According to DFT (r2SCAN), NaBa4CuO4(CO3)2 [I-42m] has an elastic constant (C11) of 147 GPa, an elastic constant (C12) of 49.5 GPa, an elastic constant (C13) of 40.3 GPa, an elastic constant (C33) of 139 GPa, an elastic constant (C44) of 19.9 GPa and an elastic constant (C66) of 52.1 GPa.

According to DFT (r2SCAN), Sr2P6O17 [P21] has an elastic constant (C44) of 21.3 GPa, an elastic constant (C55) of 36.0 GPa, an elastic constant (C66) of 20.1 GPa, an elastic constant (C15) of 3.2 GPa, an elastic constant (C25) of 2.4 GPa and an elastic constant (C35) of -7.9 GPa.

According to DFT (r2SCAN), orthorhombic SrZnO₂ [Pna2₁, no. 33] has an elastic constant (C11) of 118 GPa, an elastic constant (C12) of 87.7 GPa, an elastic constant (C13) of 71.3 GPa, an elastic constant (C22) of 106 GPa, an elastic constant (C23) of 84.9 GPa and an elastic constant (C33) of 110 GPa.

At the PBEsol+U level, Ca3Ru2O7 [Cmc21] shows an elastic constant (C11) of 195 GPa, an elastic constant (C12) of 149 GPa, an elastic constant (C13) of 112 GPa, an elastic constant (C22) of 235 GPa, an elastic constant (C23) of 108 GPa and an elastic constant (C33) of 270 GPa.

At the r2SCAN+U and HSE06 level, rhombohedral Ca₂CoWO₆ [R3, no. 146] shows an elastic constant (C15) of -2.1 GPa.

According to DFT (r2SCAN), tetragonal Cu₆TaVSe₈ [P4̄m2, no. 115] has an elastic constant (C11) of 69.6 GPa, an elastic constant (C12) of 28.8 GPa, an elastic constant (C13) of 18.3 GPa, an elastic constant (C33) of 80.2 GPa, an elastic constant (C44) of 20.2 GPa and an elastic constant (C66) of 30.8 GPa.

According to DFT (r2SCAN), tetragonal AgCuCdSiS₄ [I4̄, no. 82] has an elastic constant (C11) of 97.9 GPa, an elastic constant (C12) of 66.7 GPa, an elastic constant (C13) of 61.6 GPa, an elastic constant (C33) of 85.5 GPa, an elastic constant (C44) of 29.8 GPa and an elastic constant (C66) of 32.0 GPa.

At the r2SCAN and HSE06 level, CuSeO3·2H2O [P212121] shows an elastic constant (C44) of 17.6 GPa, an elastic constant (C55) of 22.6 GPa and an elastic constant (C66) of 32.9 GPa.